HSEsol gives a sheet of Bi2Te3 (two layers, turned 180°, Te over Te) an electron affinity χ of 4.36 eV. r2SCAN predicts that a sheet of Bi2SeTe2 (two layers, parallel, Te over Se) (remark: doubtful) has an electron affinity χ of 5.20 eV. r2SCAN+rVV10 gives a freestanding sheet of Ge2SbScSe5 (remark: doubtful) an electron affinity χ of 4.12 eV. PBE+D3(BJ) predicts that a freestanding sheet of MoSeTe (2L, θ = 180°, Te atop Mo) (remark: doubtful) has an electron affinity χ of 4.70 eV. HSE06 predicts that a freestanding sheet of ordered InTe0.5Se0.5 (2L, θ = 180°, Se atop Te) (remark: doubtful) has an electron affinity χ of 3.88 eV. LDA gives a freestanding sheet of SnS2 (parallel bilayer, S-on-Sn stacking) an electron affinity χ of 5.75 eV. LDA gives a sheet of WSSe (two layers, parallel, S over Se) (remark: doubtful) an electron affinity χ of 3.55 eV. LDA gives a sheet of Sb2SeTe2 (two layers, turned 180°, Te over Sb) (remark: doubtful) an electron affinity χ of 4.95 eV.